Simulation summary

[MACE-MPA-0 (machine-learned potential)] rock-salt AgF, +1% biaxial strain in the (110) plane, other dimensions held: energy relative to the unstrained structure = 1.196 meV per atom, average in-plane stress (tensile positive) = 1.182 GPa